Calculated properties

α-magnesium orthogermanate, H at an interstitial site by DD-RSH-CAM -> (+1/−1) transition level above the valence band 5.90 eV, (+1/−1) transition level below the conduction band 1.72 eV
orthorhombic NbAg3Se2S2 (Cmm2), Ag on the Nb site by r²SCAN+rVV10 with HSE06 band edges (remark: further charges may be stable) -> (−2/−3) triple acceptor level above the valence band 1.86 eV, (−2/−3) triple acceptor level below the conduction band 0.42 eV
zinc-blende ZnS (F-43m), substitutional H on the S site by r²SCAN with HSE06 band edges -> (+1/−1) transition level above the valence band 2.48 eV, (+1/−1) transition level below the conduction band 0.90 eV
trigonal Pd3P2S8 (palladium thiophosphate) (P-3m1), native S interstitial by HSE06 -> (+2/+1) double donor level above the valence band 0.08 eV, (+2/+1) double donor level below the conduction band 2.51 eV, (+1/0) donor level above the valence band 0.51 eV, (+1/0) donor level below the conduction band 2.08 eV, (0/−1) acceptor level above the valence band 2.40 eV, (0/−1) acceptor level below the conduction band 0.20 eV
TlLaGeSe4 (Pbca), Tl vacancy by DD-RSH-CAM (remark: further charges may be stable) -> (0/−1) acceptor level above the valence band 0.06 eV, (0/−1) acceptor level below the conduction band 2.16 eV
monoclinic NbS3 (niobium trisulphide) (P2_1/c), substitutional O on the S site, Wyckoff 4e, x = 0.38, y = 0.16, z = 0.59 by HSE06 -> (+1/0) donor level above the valence band 0.27 eV, (+1/0) donor level below the conduction band 0.83 eV, (0/−1) acceptor level above the valence band 0.90 eV, (0/−1) acceptor level below the conduction band 0.19 eV
monoclinic Ca(SCN)2 (calcium thiocyanate) (C2/c), S on the N site by r²SCAN with HSE06 band edges -> (−2/−3) triple acceptor level above the valence band 4.53 eV, (−2/−3) triple acceptor level below the conduction band 0.07 eV
rhombohedral TbKS2 (R-3m), native S interstitial by r²SCAN+rVV10 with HSE06 band edges (remark: further charges may be stable; 4f levels left out) -> (+2/+1) double donor level above the valence band 0.41 eV, (+2/+1) double donor level below the conduction band 2.78 eV, (+1/0) donor level above the valence band 0.47 eV, (+1/0) donor level below the conduction band 2.73 eV, (0/−2) transition level above the valence band 3.00 eV, (0/−2) transition level below the conduction band 0.19 eV
chalcopyrite AlInAs2, In vacancy by r²SCAN+rVV10 with HSE06 band edges (remark: further charges may be stable) -> (+1/−2) transition level above the valence band 0.68 eV, (+1/−2) transition level below the conduction band 0.96 eV, (−2/−3) triple acceptor level above the valence band 1.15 eV, (−2/−3) triple acceptor level below the conduction band 0.49 eV
beta-Ga2O3 (C2/m), Cl on O's site next to Ti on Ga's site by r²SCAN -> (+2/+1) double donor level above the valence band 2.37 eV
monoclinic CdCu2SiSeS3 (Cm), Se vacancy by HSE06 -> (+2/0) transition level above the valence band 0.33 eV, (+2/0) transition level below the conduction band 1.76 eV, (0/−1) acceptor level above the valence band 1.92 eV, (0/−1) acceptor level below the conduction band 0.17 eV
BeSnAsP (I212121), Sb on Sn's site by r²SCAN with HSE06 band edges (remark: further charges may be stable) -> (+1/0) donor level above the valence band 0.96 eV, (+1/0) donor level below the conduction band 0.42 eV
Si (elemental silicon), Se–vacancy pair by HSE06 (remark: at or just beyond a band edge in HSE06) -> (+2/+1) double donor level above the valence band -0.01 eV, (+2/+1) double donor level below the conduction band 1.15 eV
BaZn2(AsO4)2 (P21/c), O vacancy, site 4e at 0.44 0.64 0.62 by DD-RSH-CAM (remark: further charges may be stable) -> (+2/0) transition level above the valence band 3.95 eV, (+2/0) transition level below the conduction band 3.90 eV
orthorhombic Al2Ga3P3S3 (Pmm2), H at an interstitial site by r²SCAN with HSE06 band edges -> (+1/−1) transition level above the valence band 1.80 eV, (+1/−1) transition level below the conduction band 0.87 eV
monoclinic Al2Ag2Te3S (C2), Te vacancy, Wyckoff site 2a, x = 0, y = 0.7, z = 0 by DD-RSH-CAM -> (+2/0) transition level above the valence band 0.83 eV, (+2/0) transition level below the conduction band 1.71 eV, (0/−1) acceptor level above the valence band 1.65 eV, (0/−1) acceptor level below the conduction band 0.88 eV, (−1/−2) double acceptor level above the valence band 1.91 eV, (−1/−2) double acceptor level below the conduction band 0.63 eV
monoclinic HfZrO4 (hafnium zirconate) (Pc), substitutional Si on the Hf site adjacent to substitutional Al on the Zr site, ordered mixed crystal by PBE0 (remark: the host may rearrange around Al_Zr–Si_Hf(+1); the host may rearrange around Al_Zr–Si_Hf(+2)) -> (+2/+1) double donor level above the valence band 1.16 eV
orthorhombic Mg2AsN3 (Cmc2_1), substitutional Mo on the As site by DD-RSH-CAM -> (+1/0) donor level above the valence band 2.62 eV, (+1/0) donor level below the conduction band 2.33 eV, (0/−1) acceptor level above the valence band 4.43 eV, (0/−1) acceptor level below the conduction band 0.52 eV
triclinic SrSiO3 (strontium metasilicate) (P-1), substitutional Al on the Si site, lattice site 2i, frac. coords [0.04, 0.02, 0.7] by HSE06 -> (+1/0) donor level above the valence band 0.45 eV, (+1/0) donor level below the conduction band 5.74 eV, (0/−1) acceptor level above the valence band 1.14 eV, (0/−1) acceptor level below the conduction band 5.05 eV
triclinic UBa2Na2O2S4 (P-1), O vacancy by HSE06 (remark: further charges may be stable) -> (+2/+1) double donor level above the valence band 0.24 eV, (+2/+1) double donor level below the conduction band 2.32 eV, (+1/0) donor level above the valence band 1.48 eV, (+1/0) donor level below the conduction band 1.08 eV
orthorhombic Y2Se3 (diyttrium triselenide) (Fddd), Se vacancy, Wyckoff 16e, x = 0.37, y = 0.12, z = 0.12 by DD-RSH-CAM (remark: further charges may be stable) -> (+2/+1) double donor level above the valence band 1.81 eV, (+2/+1) double donor level below the conduction band 0.62 eV
MgO (magnesium monoxide), substitutional Ti on the Mg site by HSE06 -> (+2/+1) double donor level above the valence band 3.01 eV, (+2/+1) double donor level below the conduction band 3.53 eV, (+1/0) donor level above the valence band 4.89 eV, (+1/0) donor level below the conduction band 1.65 eV
tetragonal VZnAgO4 (I-4), substitutional Sr on the Ag site by HSE06 (remark: further charges may be stable) -> (+1/0) donor level above the valence band 2.77 eV, (+1/0) donor level below the conduction band 0.99 eV
rhombohedral Ca8SrAs6 (R-3), H at an interstitial site by r²SCAN+rVV10 with HSE06 band edges -> (+1/−1) transition level above the valence band 0.74 eV, (+1/−1) transition level below the conduction band 1.31 eV